Formula  Symmetry  System  Theory  Remark  Result
Ca3Cd2AsP3  Cm  -  r²SCAN  -  DOS within ~0.2 eV of EF 0.064 states/eV per atom
Ti2Co3NiSi4  No. 21  -  GGA-PBEsol  -  DOS within ~0.2 eV of EF 0.653 states/eV per atom; polycrystalline shear modulus in the Voigt-Reuss-Hill approximation 89.49 GPa; Young's modulus E in the Hill approximation 232.4 GPa; Poisson's ratio (Hill) 0.298; polycrystalline P-wave velocity 7.266 km/s; speed of sound (shear waves, polycrystal) 3.895 km/s
rhenium(VI) chloride  No. 162  (0001) biaxial strain, ε = -2%  PBEsol+SOC  -  DOS within ~0.2 eV of EF 0.657 states/eV per atom; maximum atom-resolved spin moment 0.451 μ_B; magnitude of the largest atomic orbital magnetic moment 0.126 μ_B
Fe2AsI  No. 160  -  SCAN  -  DOS within ~0.2 eV of EF 0.454 states/eV per atom; mean carrier speed at the Fermi energy 2.397 10⁵ m/s; degree of spin polarisation around EF -36.66 %; maximum atom-resolved spin moment 2.843 μ_B
HgS  Pm-3m  on the lattice of PbS  rSCAN  -  DOS within ~0.2 eV of EF 1.141 states/eV per atom; mean carrier speed at the Fermi energy 3.502 10⁵ m/s
ZrIrGa5  No. 123  ε_biax = +2% in the (001) plane, all other strains zero  GGA-PBEsol  -  DOS within ~0.2 eV of EF 0.408 states/eV per atom; average in-plane stress (σxx + σyy)/2 (tensile > 0) 4.781 GPa
Ca2TiS2Se2  No. 139  -  GGA-PBEsol  -  DOS within ~0.2 eV of EF 0.219 states/eV per atom
ZnGa2HfO6  No. 187  -  DFT-LDA  -  DOS within ~0.2 eV of EF 0.111 states/eV per atom
W2N3  P63/mmc  at 4.5 GPa  DFT-LDA  -  DOS within ~0.2 eV of EF 0.416 states/eV per atom
TiNi5As  No. 123  -  GGA-PBEsol  -  DOS within ~0.2 eV of EF 0.458 states/eV per atom
BaSrNi2Sn2  No. 8  (001) biaxial strain, ε = +1.5%  GGA-PBEsol  -  DOS within ~0.2 eV of EF 0.565 states/eV per atom; total energy per atom referenced to zero strain 2.408 meV per atom; average in-plane stress (σxx + σyy)/2 (tensile > 0) 1.045 GPa
WC-type molybdenum monocarbide  -  +2% uniaxial strain parallel to [1-100]  GGA-PBEsol  -  DOS within ~0.2 eV of EF 0.216 states/eV per atom; mean carrier speed at the Fermi energy 5.640 10⁵ m/s; total energy per atom referenced to zero strain 7.357 meV per atom; uniaxial normal stress (compression negative) 11.28 GPa
Hf4N3  R-3m  +3% biaxial strain in the (0001) plane, other dimensions held  GGA-PBEsol  -  DOS within ~0.2 eV of EF 0.381 states/eV per atom; total energy per atom referenced to zero strain 38.93 meV per atom; average in-plane stress (σxx + σyy)/2 (tensile > 0) 15.01 GPa
CV2  No. 164  ε_biax = +2% in the (11-20) plane, all other strains zero  v2-sregTM  doubtful: the average over energy may be far from the value at the Fermi level itself, and can even change the other way  DOS within ~0.2 eV of EF 0.455 states/eV per atom
SrAg4Zn  No. 187  (0001) biaxial strain, ε = +2%  WC  doubtful  DOS within ~0.2 eV of EF 0.438 states/eV per atom
HfTa2S2Se4  P3m1  -  r2SCAN+rVV10  -  DOS within ~0.2 eV of EF 0.597 states/eV per atom
WTi5Al2  No. 115  -  r2SCAN+D3(BJ)  -  DOS within ~0.2 eV of EF 1.122 states/eV per atom; degree of spin polarisation around EF 18.64 %; maximum atom-resolved spin moment 0.424 μ_B
AgPtAu6  No. 139  -  r2SCAN+rVV10  -  DOS within ~0.2 eV of EF 0.306 states/eV per atom
FePt2Ni  No. 123  (001) biaxial strain, ε = -1.5%  rMS-RPBEl  -  DOS within ~0.2 eV of EF 0.643 states/eV per atom; mean carrier speed at the Fermi energy 4.242 10⁵ m/s; degree of spin polarisation around EF -53.98 %; maximum atom-resolved spin moment 3.330 μ_B; total energy per atom referenced to zero strain 6.937 meV per atom; average in-plane stress (σxx + σyy)/2 (tensile > 0) -5.528 GPa
W5Mo4  No. 139  +4.5% uniaxial strain parallel to [110]  r²SCAN  -  DOS within ~0.2 eV of EF 0.468 states/eV per atom; total energy per atom referenced to zero strain 34.35 meV per atom; uniaxial normal stress (compression negative) 15.32 GPa
Cr5Al2C3  No. 166  -  r²SCAN  -  DOS within ~0.2 eV of EF 0.804 states/eV per atom; degree of spin polarisation around EF 62.48 %; maximum atom-resolved spin moment 2.078 μ_B
Ir3Pt4Cu  No. 123  -  r²SCAN  -  DOS within ~0.2 eV of EF 1.273 states/eV per atom; polycrystalline shear modulus in the Voigt-Reuss-Hill approximation 112.7 GPa; Young's modulus E in the Hill approximation 298.8 GPa; C11 439.4 GPa; C12 203.1 GPa; C13 231.7 GPa
Rb3N  No. 221  -  WC  -  DOS within ~0.2 eV of EF 1.395 states/eV per atom; mean carrier speed at the Fermi energy 1.767 10⁵ m/s; polycrystalline shear modulus in the Voigt-Reuss-Hill approximation 4.78 GPa; C12 7.89 GPa; C44 4.45 GPa
YScAu2Si2  No. 156  at 8 gigapascals  r²SCAN  -  DOS within ~0.2 eV of EF 0.402 states/eV per atom